First-principles data

At the r²SCAN+SOC level, a V_Ga⁰ center (next to 5 Ga) in BaIrGa6 (space group P4/mmm) (supercell size: 32 atoms, reference: pure elements) (remark: doubtful: it includes the strain energy of another functional's geometry) shows an energy of formation of 1.2 eV.